Computed values

crystal	space group	method	first-step mass gain due to Al uptake [%]
hexagonal Ge1 N3 Ti4	P63/mmc, no. 194	r²SCAN	3.5
monoclinic Cu2 In5 Sc4	P2/m, no. 10	r²SCAN	3.1
orthorhombic Co2 In4 Sc5	Pbam, no. 55	r²SCAN	1.9
trigonal Al1 Ge1 W1	P3212, no. 153	r²SCAN	15.9
tetragonal Fe1 Zn1	P4/mmm, no. 123	r²SCAN	2.5
Ti5O	C2/c	r²SCAN	7.0
tetragonal Hf1 N2 Zr1	P4/mmm, no. 123	r²SCAN	27.2